First-principles data

## OH-terminated wz-CoO(0001), 5.7 bridge-bonded OH per nm², a model for cobalt's native oxide, reaction OH* + BuPO3H2 → O2P(OH)Bu* + H2O (BuPO3H2 = butylphosphonic acid), surface cell area 1.40 nm², p = 10 Pa
transition-state theory on rev-vdW-DF2//r2SCAN+rVV10 results
remark: this method missed its lab check on sticking probabilities; an upper limit; no saddle was found; this method nearly closes the oxide's gap; with estimated vibrations
log10(net TOF / s⁻¹) at 150 °C, without competing reactions: 4.3
log10(net TOF / s⁻¹) at 250 °C, without competing reactions: 4.3
log10(net TOF / s⁻¹) at 350 °C, without competing reactions: 4.3
log10(net TOF / s⁻¹) at 450 °C, without competing reactions: 4.2

## low-cristobalite SiO₂(101) (single-silanol coverage: 4.9 nm⁻²), gain peak (mostly the antisymmetric deformation of CH3 bonded to In) in the infrared difference spectrum (after less before, reacting groups only, field normal to the surface, 20 cm-1 line width) of the step O-H* + InMe3 → O-InMe2* + CH4, 1.6 nm² per periodic cell
r2SCAN+rVV10 results
remark: not checked against measurements; the product may have lower forms
ΔI_IR gained per cell (equal-height single line): 2.5 km/mol

## bare ruthenium(0001), reaction [C4H10O3P]H* + Ru(EtCp)2 → [C4H10O3P]Ru(EtCp)* + EtCpH (Ru(EtCp)2 = bis(ethylcyclopentadienyl)ruthenium) at a full inhibitor layer of butylphosphonic acid (bound by BuPO3H2 → PC4H10O3* + ½ H2; 5.7 per nm²), surface cell area 1.57 nm², p = 10 Pa
transition-state theory on r2SCAN+rVV10 results
remark: not checked against measurements; from a constrained structure, not a true saddle; the reference layer relaxed to a lower form; with estimated vibrations
Arrhenius activation energy of the reaction from the adsorbed state at 250 °C: 7.36 eV
log₁₀ of the Arrhenius prefactor for the surface reaction starting from the adsorbed state, in s⁻¹, at 250 °C: 12.8
log10(k/s⁻¹) from the adsorbed state at 250 °C: -58.0
log10 of the reactive uptake coefficient at 250 °C: -69.8

## Si(001)–SiO₂ interface, Si atom (bonded to 1 S at 2.12 Å and 3 Si at 2.33 to 2.40 Å; bonded to the added S; 0.8 Å into the Si from the interface) at a Si dangling bond (backed by three Si, a model of the Pb1 centre) with added SH (charge 0; 0.4 Å into the amorphous SiO2 from the interface) in a stack
r2SCAN ΔSCF on HSE06 geometries results
remark: atoms' shifts narrowly missed their lab check; one small model of the interface; the frozen core made Si's shifts 12% too large in test molecules
ΔE_B(Si 2p) relative to the same atom in the defect-free system: 0.25 eV

## the (11-25) twin boundary in WC-type TaN
PBEsol results
remark: not checked against measurements
work of separation: 4.23 J/m^2

## bare tungsten(110), reaction [S]* + Hf(OiPr)4 → OiPr* + [S]Hf(OiPr)3* (Hf(OiPr)4 = tetraisopropoxohafnium) at a full inhibitor layer of butanethiol (bound by BuSH → C4H9* + S* + ½ H2; 2.7 per nm²), surface cell area 1.48 nm², p = 10 Pa
transition-state theory on rev-vdW-DF2//r2SCAN+rVV10 results
remark: not checked against measurements; an unconfirmed saddle; its electronic state is in doubt; with estimated vibrations
log10(k/s⁻¹) from the adsorbed state at 250 °C: -0.3

## SiBCN glass (H atomic fraction 8%, model stoichiometry Si₂₈B₂₄N₅₄C₈H₁₀), reaction Si-N + H2O → Si-OH + H-N of one molecule with one Si-N bond, attack at the Si of one SiN4 unit, on a typical 1.74 Å bond whose leaving N is linked to 1 B and 2 Si at 116° and 121° to it
PBE0-D3(BJ) on r2SCAN+rVV10 geometries results
remark: the glass is a bond-switching model; this glass's gap and easiest reactions may be those of defects
calculated supercell bandgap at the Γ point prior to insertion of the molecule: 4.30 eV
calculated Γ–Γ gap of the periodic cell at the reactant-complex geometry: 4.24 eV

## bare (100) face of TiN, reaction [C2H5O]* + RuCp2 → C5H5* + [C2H5O]Ru(C5H5) (RuCp2 = bis(cyclopentadienyl)ruthenium) at a full inhibitor layer of ethanol (bound by EtOH → C2H5O* + ½ H2; 6.7 per nm²), less one molecule per cell,, surface cell area 1.78 nm², p = 10 Pa
transition-state theory on r2SCAN+rVV10 results
remark: not checked against measurements; a lower path may exist; from a constrained structure, not a true saddle; its electronic state is in doubt; with estimated vibrations
log₁₀ of the Arrhenius prefactor for the surface reaction starting from the adsorbed state, in s⁻¹, at 250 °C: 12.8
log10(k/s⁻¹) from the adsorbed state at 250 °C: -32.2

## pre-reactive complex in the gas-phase insertion reaction of RhCl(PF₃)₂ with SiF₂ to give Rh(SiClF₂)(PF₃)₂, spin-zero state
PBE0-D3(BJ)//ωB97X-D3(BJ) results
remark: not checked against measurements
ΔH(298 K) relative to separated reactants: -162.6 kJ mol⁻¹

## second intermediate in the aqueous cleavage of the Nb-N bond of NbO(OH)2-NHNbO(OH)2 (a cluster model of the oxidised surface of a nitride of Nb) by HF2⁻, 3 further explicit waters, etchant at 1 mol/L, a path on which the metal first binds the new group; at this point: with the bond whole and a new group other than water on the metal
B3LYP-D4/C-PCM results
length of the Nb–N bond to the leaving group: 2.244 Å

## reaction Al(CH3CH(CH2)CH3)3* → Al(CH3CH(CH2)CH3)2* + CH3CH(CH2)CH3* on Al-terminated θ-CuAl2(001) precovered with 21.9 Cu per nm², slab cell with a surface area of 1.83 nm²
harmonic transition-state theory on r2SCAN+rVV10//rev-vdW-DF2 results
remark: the same calculation in rev-vdW-DF2 missed its lab check on clean surfaces' barriers; the layer has a lower arrangement that the search missed; the layer is metastable; may be too fast, as any rise to the separated fragments isn't counted
log10(k_1/s⁻¹), forward step, T = 200 °C: 11.0
log10(k_1/s⁻¹), forward step, T = 300 °C: 11.4
log10(k_1/s⁻¹), forward step, T = 400 °C: 11.6
log10 of the reactive sticking coefficient at 300 °C: 0.0

## outward migration of nitrogen at the Mo(321) stepped surface, 1.8 N atoms/nm², from the lowest-energy site at a depth of 2.15–4.3 Å to the lowest-energy site within 2.15 Å below the surface
RPBE on rescaled rev-vdW-DF2 geometries results
overall energy barrier without zero-point correction: 0.85 eV

## amorphous Si₃N₄ surface with 4.3 NH₂ nm⁻² and 4.3 NH nm⁻², reaction [C5H7O2]* + Mo(C6H6)2 → [C5H7O2]Mo(C6H6)* + C6H6 at a full inhibitor layer of acetylacetone (enol) (bound by Hacac + NH2* → C5H7O2* + NH3; 3.4 per nm²), less one molecule per cell,, in-plane cell area 1.16 nm²
HSE06-D3(BJ)//r2SCAN+rVV10 results
remark: not checked against measurements; a structure isn't fully relaxed; its edge-sharing tetrahedra may be unusually reactive; one patch of a glass that a learned potential made; the slab has a lower form
ΔE_rxn (separated reactants → separated products): 0.56 eV

## rutile TiO2 with 3 Ce for Ti in 8 formula units, one quasi-random cell, stress-free, space group C2, the ideal rutile cell's axes a ≤ b
PBEsol on r2SCAN+rVV10 geometries results
remark: not checked against measurements
average titanium Born charge along a: 5.13 e
average Born effective charge of Ti along the b axis: 5.13 e
mean Z*_cc(Ti): 6.89 e
average cerium Born charge along a: 5.44 e
average Born effective charge of Ce along the b axis: 5.44 e
mean Z*_cc(Ce): 6.75 e

## surface reaction RhCl(PF₃)₂(ads) + B(ads) → Rh(PF₃)₂(ads) + BCl(ads) on Rh(211)
rev-vdW-DF2 results
remark: the barrier may be far too high, as the path may not begin at the reactant's lowest pose; the path may not begin at the reactant's pose
TS Rh···Cl distance (bond cleavage): 2.58 Å
Cl-B bond length in the transition state (forming bond): 2.41 Å
magnitude of the imaginary vibrational wavenumber at the saddle point, slab kept rigid: 27 1/cm
q_Bader(ads) at the TS: 0.04 e
change in forward activation energy on including zero-point energy: 0.00 eV

## P21/c ZrO₂, -1% biaxial strain relative to the polar phase's (001) plane, lowest-energy orientation for this phase
r2SCAN+rVV10 results
cell angle beta: 98.2 °
unit-cell volume per cation site: 34.37 Å³
average biaxial film stress σ_f (compressive negative): -5.2 GPa

## 3C-SiC (space group F-43m), interstitial C, 3C polytype, charge +1, spin 1/2, about D2 symmetry, nucleus: Si with 4 C at 1.87 to 1.89 Å, 7.35 Å from the atom with the most spin, mean of 4 alike
PBEsol on HSE06 geometries results
remark: the isotropic part lacks core polarization
²⁹Si a_iso: -9.72 MHz
A_dip(²⁹Si) (A∥ = A_iso + 2A_dip): -0.22 MHz

## amorphous InGaZnO₄, O atom (bonded to 2 In and 1 Ga; 3.77 Å from the defect) at an O vacancy holding one H (charge -1; as H on metal; the missing O was bonded to 2 Ga and 1 Zn; nearest metals Zn at 1.6 Å, Ga at 1.8 Å, Ga at 1.9 Å, Zn at 3.2 Å and In at 3.3 Å)
LAK on r2SCAN geometries results
remark: such values missed their lab check; a learned potential made the glass; it may ionize in a larger cell; metals trap two of the electrons, and in HSE06 such forms are almost never as stable as charge +1
¹⁷O quadrupolar coupling constant C_Q: 4.60 MHz

## Ir (space group No. 225), bound vacancy–helium pair
PBEsol on rescaled r2SCAN geometries results
remark: not checked against measurements
log10 of the vacancy concentration per host atom required to trap 50% of the He at 100 °C: -66.7
log10 of the vacancy concentration per host atom required to trap 50% of the He at 400 °C: -36.4
log10 of the vacancy concentration per host atom required to trap 50% of the He at 800 °C: -22.4

## zincblende BP, aluminum interstitial defect, charge state +3, free-carrier scattering neglected, defect concentration 1 × 10²⁰ cm⁻³, T = 300 K, RTA
HSE06 (partly with r2SCAN force constants) + T-matrix and Boltzmann transport results
remark: the same calculation in r2SCAN missed its lab check on dopants that give free carriers; from a small supercell, whose images affect the defect strongly
50% accumulation frequency of the lattice thermal conductivity: 3.8 THz
mean free path below which phonons carry 50% of the heat: 910 nm

## gaseous SbCl3(thf), thf: tetrahydrofuran
PBE0-D3(BJ) results
permanent electric dipole moment: 5.06 D
energy of the highest-lying occupied molecular orbital: -7.98 eV
calculated E_gap (HOMO-LUMO): 6.30 eV
zero-point correction: 321.0 kJ mol⁻¹
absolute entropy at 298 K (standard state): 481 J/(mol K)
harmonic wavenumber of the most intense infrared absorption: 337 1/cm

## Al₅W (space group No. 182), tungsten interstitial
r2SCAN + dilute-defect thermodynamics results
remark: not checked against measurements; a host atom left its site as it relaxed; may depend on the cell's size
effective energy of formation of the defect at low temperature, stoichiometric crystal: 6.20 eV

## substitutional Cl at the O site in a-InGaZnO with In:Ga:Zn = 2:1:1, local environment of the original O: Ga–O 1.86 and 1.88 Å, Zn–O 2.10 Å, In–O 2.14 Å
DD-PBE0 results
remark: a learned potential made the glass; not checked against measurements; one site in one model
trap depth E_c − E_t (+/-): -0.99 eV

## EI fragmentation Fe(CO)₄(OH₂) + e⁻ → [CO]⁺ + Fe(CO)₃(OH₂) + 2e⁻ (gas phase)
ωB97M-V//ωB97X-D3(BJ) results
remark: not checked against measurements; the double hybrid and the other functionals disagree
0 K thermochemical threshold energy: 15.07 eV